Simulation summary

orthorhombic InB3N2P2 (Pmm2)
functional: MACE-MPA-0+D3(BJ) (machine-learned potential)
remark: doubtful: it relaxed to a cell whose proportions differ from the given one's by over 8%
volume: 14.7 Å³ per atom

Li2NiZrO4 (C2/m), -1.6% uniaxial strain along [010]
functional: PBE
magnetic moment: 0.25 μB per atom

Ba2SnTiO6 (Amm2), +1.5% uniaxial strain along [010]
functional: PET-OMat-S (machine-learned potential)
energy relative to the unstrained cell: 1.804 meV/atom
uniaxial stress, positive in tension: 2.695 GPa

NbWSe3Te (P3m1)
functional: r2SCAN+rVV10
density of states within about 0.2 eV of the Fermi level: 0.541 states/eV per atom

rock-salt HfC (Fm-3m)
functional: SevenNet-0 (machine-learned potential)
longitudinal speed of sound in a polycrystal: 6.041 km/s
transverse speed of sound in a polycrystal: 3.475 km/s
elastic Debye temperature: 494.1 K
experimental value: Debye temperature = 549 K (NaCl type, calorimetric)

trigonal HfSi5C6 (P3m1)
functional: GFN1-xTB (tight binding)
volume: 12.1 Å³ per atom

hexagonal rhenium diboride, at 4 gigapascals
functional: LDA
density of states within about 0.2 eV of the Fermi level: 0.207 states/eV per atom

tetragonal barium tritelluride (BaTe3) (P-421m), +2.4% uniaxial strain parallel to [100]
functional: PBE
lowest optical phonon at the zone centre (negative if imaginary): 26.67 cm⁻¹

Bi6TeSe5 (P3m1)
functional: rVV10
remark: doubtful: it includes the strain energy of another functional's geometry
formation energy: -0.28 eV per atom

monoclinic YSc4AlN6 (Cm)
functional: SevenNet-0+D3(BJ) (machine-learned potential)
formation energy: -1.88 eV per atom

hexagonal WMo2N3 (P-6m2), ε_biax = +2% in the (11-20) plane
functional: LDA
density of states within about 0.4 eV of the Fermi level: 0.505 states/eV per atom

trigonal MgGeNAs (P3m1)
functional: r2SCAN
theoretical smallest direct gap: 1.607 eV

Nb2VRe (P2/m), -1% uniaxial strain along [010]
functional: PBEsol
lattice constant a: 2.769 Å
lattice constant b: 4.380 Å
lattice constant c: 5.187 Å
density: 11.36 g/cm³
mean distance to the nearest neighbour: 2.698 Å
shortest distance from Re to its first shell of neighbours: 2.701 Å

Co2Al6B4O17 (Cm)
functional: PBE+U
volume: 11.4 Å³ per atom

monoclinic ZnHg5S6 (Pm)
functional: PBE
formation energy: -0.25 eV per atom

trigonal ScLuO3 (P3m1), at 10 gigapascals
functional: PBEsol
volume: 10.9 Å³ per atom

orthorhombic Fe2CoNi (Pmmm), -1% uniaxial strain parallel to [010]
functional: LAK
density of states within about 0.2 eV of the Fermi level: 0.812 states/eV per atom
mean Fermi velocity: 3.359 10⁵ m/s
spin polarisation near the Fermi level: -69.85 %
largest spin moment on one atom: 2.916 μB

trigonal Al2AsSb (P3m1)
functional: r2SCAN
electron effective mass: 0.13 electron masses

CoBr2, sheet
functional: PBE+U
electron affinity: 4.61 eV

monoclinic aluminum monoselenide (AlSe) (C2/m)
functional: PET-MAD-S 1.6+D3(BJ) (machine-learned potential)
volume: 26.2 Å³ per atom

L10 IrMn (P4/mmm), ε_biax = -1.2% in the (110) plane
functional: PBE
strain normal to the (110) plane: 0.880 %

cubic Pb2HfTiO6 (Fm-3m), ε_biax = -2.25% in the (001) plane
functional: PBEsol
density: 9.734 g/cm³
mean distance to the nearest neighbour: 2.108 Å
shortest distance from Ti to its first shell of neighbours: 1.903 Å
longest distance from Ti to its first shell of neighbours: 1.995 Å
strain normal to the (001) plane: 1.627 %

monoclinic ZrPt3Si4 (Pm)
functional: PBEsol
density of states within about 0.2 eV of the Fermi level: 0.513 states/eV per atom

tetragonal ScAu2 (I4/mmm)
functional: r2SCAN
volume: 18.4 Å³ per atom